Calculated properties

At the r2SCAN+rVV10 level, a shorted capacitor of polar (Pca21) Hf0.5Zr0.5O2 (001) between W(110) electrodes (8 cation planes thick, ordered alloy, bcc W strained to fit the film, abrupt single-domain model, polarization counted from cubic fluorite, with Pt in place of the metal of the electrode's first plane at its top interface, polarized away from the top interface) (remark: not checked against measurements; an electrode reconstructed) shows a change in the top-interface n-type Schottky barrier height relative to the unmodified interface of 0.70 eV. According to LDA on r2SCAN+rVV10 geometries, a shorted capacitor of polar (Pca21) Hf0.5Zr0.5O2 (111) between Ru(0001) electrodes (6 cation planes thick, ordered alloy, hcp Ru strained to fit the film, abrupt single-domain model, polarization counted from cubic fluorite, with Nb in place of the metal of the electrode's first plane at its top interface, polarized away from the top interface) (remark: not checked against measurements) has a change in the top-interface n-type Schottky barrier height relative to the unmodified interface of -0.76 eV. According to TASK on r2SCAN+rVV10 geometries, the Mo/o-Hf0.5Zr0.5O2/Mo stack in short circuit ((001)-oriented Pca2_1 film, (110)-oriented metal) (8-cation-layer film, cation-ordered, strained bcc Mo electrodes matching the film, abrupt single domain, cubic fluorite taken as zero polarization, Pt in place of Mo in the top electrode's first plane, the top interface at the head of P) (remark: not checked against measurements; an electrode reconstructed) has a change in the top-interface n-type Schottky barrier height relative to the unmodified interface of 1.87 eV.